| formula | symmetry | case | theory | remark | Sc-rich activation energy for diffusion via equilibrium vacancies [eV] | Al-rich activation energy for diffusion via equilibrium vacancies [eV] |
|---|---|---|---|---|---|---|
| cubic ScAl | #221 | vacancy-assisted Ag migration, substitutional on the Sc site, paired with a Sc vacancy, chemical potentials limited by the elemental phases or spontaneous vacancy formation, competing compounds neglected | optB86b-vdW on r²SCAN geometries | the same calculation in r2SCAN missed its lab check; the whole cell distorts, so it may depend on the cell's size; an upper bound; diffusion in real samples may be far faster | 2.60 | 1.64 |